First-principles data

ordered W₀.₇₅Mo₀.₂₅O₃ (I4mm) / LAK / photon energy at which the absorption coefficient reaches 10 μm⁻¹: 2.155 eV / reflectivity at 589 nm: 23.67 % / refractive index at a wavelength of 589 nm: 2.809 / refractive index at a wavelength of 193 nm: 1.515 / extinction coefficient at 193 nm: 0.931